DFT results

Within HSE06 hybrid DFT, the F_i-F_i associate in bixbyite In2O3 (Ia-3) (charge -1, spin 1/2, about C1 symmetry, nucleus: In with 6 O at 2.11 to 2.24 Å, 4.64 Å from the atom with the most spin) (remark: the isotropic part lacks core polarization) is found to have an isotropic ¹¹⁵In hyperfine coupling a of -15.8 MHz and an axial ¹¹⁵In hyperfine coupling b (A∥ = a + 2b) of 1.08 MHz.